{"formula": "Ga4NAs2Sb", "sg": "I-4, #82", "xc": "LDA", "theoretical energy separation between the highest filled and lowest empty states [eV]": 0.000}
{"formula": "copper gallium telluride", "sg": "P3m1, #156", "xc": "PBEsol+D3(BJ)", "electronic DOS in a window of about ±0.4 eV centered on the Fermi energy [states/eV per atom]": 0.240}
{"formula": "aluminum thiophosphate", "sg": "C2/m, #12", "case": "2D slab, number of layers: 1", "xc": "HLE16", "conduction-band effective mass [m_e]": 0.55}
{"formula": "NpIrSn", "sg": "P-62m", "case": "Ga substituting for Sn, 16.7% Ga", "xc": "MS-PBEl", "electronic DOS in a window of about ±0.4 eV centered on the Fermi energy [states/eV per atom]": 0.954, "spin polarization near the Fermi level [%]": 60.94, "total spin moment m_s of the cell [μB]": 18.79, "largest local spin magnetic moment μ_spin [μB]": 3.177}
{"formula": "AuAg8", "sg": "I4/mmm", "case": "(110) surface, 6.1 Å film", "xc": "HSE06", "theoretical energy band gap [eV]": 0.0}
{"formula": "Zr5MnSb3 (zirconium manganese antimonide)", "sg": "P63/mcm, #193", "case": "substitutional niobium impurity at the zirconium site (8-fold site), substitution level 1/20", "xc": "PBEsol", "substitutional energy [eV]": 0.8}
{"formula": "Sc8CS4", "sg": "R-3m", "xc": "HSE06", "electronic DOS in a window of about ±0.4 eV centered on the Fermi energy [states/eV per atom]": 0.416}
{"formula": "BaRhPdSb2 (barium rhodium palladium antimonide)", "case": "(100)-oriented slab, thickness t ≈ 9 Å (ordered-cell indices), Ni substitution at the outermost Rh sites", "xc": "LDA", "electron work function [eV]": 4.0}
{"formula": "barium indate", "sg": "C2/c, #15", "case": "neutral indium monovacancy, 36-atom simulation cell, with respect to the elemental phases", "xc": "vdW-DF2", "remark": "doubtful: it includes the strain energy of another functional's geometry", "defect formation energy [eV]": 5.9}
{"formula": "CdHg4ZnS6 (cadmium mercury zinc sulfide)", "sg": "Cm, #8", "case": "neutral mercury monovacancy (site 1 of 2), 36-atom simulation cell, with respect to the elemental phases", "xc": "r2SCAN", "defect formation energy [eV]": 2.8}
{"formula": "TaVRuAl", "sg": "F-43m", "case": "(110) surface, 6.6 Å film", "xc": "v2-sregTM", "magnetic moment per atom [μ_B/atom]": 0.5}
{"formula": "V-Ir compound VIr3", "sg": "P63/mmc, #194", "case": "(10-10) facet, film 9.4 angstroms in thickness", "xc": "HSE06", "theoretical energy band gap [eV]": 0.0}